Calculated properties

Compound; Space group; Case; Method; Remark; Result
D8m Cr5Si3(112) surface; -; spin-paired calculation; r²SCAN; -; work function 4.4 eV
Gd15Cu16ScO48; R3, #146; -; HSE06; the magnetic order is undecided; net magnetic moment 0.1 μB/atom
Ca2Cu2HfS5(010) surface; C2/m, #12; -; r²SCAN; -; adsorption energy of whole H2 in r2SCAN -0.16 eV
Sc5Sb3S; P63/mcm, #193; -; r²SCAN; -; bulk modulus 85 GPa
Ba5OS4; I4, #79; -; r²SCAN; -; formation energy -2.4 eV/atom
BaPdIn(100) surface; Pbcm, #57; -; r²SCAN; -; surface energy 0.5 J/m2
LaSb3Se6; P21/m, #11; -; HSE06; -; "calculated least direct gap 1.03 eV; density 5.74 g/cm³; energy above competing phases 54 meV/atom"
Li2AgSn; F-43m; (111) surface; r²SCAN; -; "adsorption energy of H2O by r2SCAN -0.64 eV; adsorption energy of NH3 by r2SCAN -0.67 eV; adsorption energy of H2O less that of NH3 by r2SCAN 0.028 eV"
Ca4MnF10; R-3m; -; r2SCAN+U; -; formation energy -4.0 eV/atom
GeSi7; P-43m, #215; interstitial Rh; the study of a defect (r2SCAN, against HSE06's band edges); -; "defect's formation energy in mid-gap, under the growth that favours it 2.87 eV; interstitial's formation energy in mid-gap, from its element 1.15 eV"
Ta3Al2C; P4132; (110) surface; r²SCAN; on (110), next to Ta; "barrier to splitting adsorbed NH3 in r2SCAN 0.69 eV; energy of NH3's fragments side by side in r2SCAN -2.84 eV; transition-state energy for splitting NH3 in r2SCAN -0.764 eV"
Sr2FeTaO6; P21/c; -; r2SCAN+U; -; "density 6.73 g/cm³; energy above competing phases -48 meV/atom"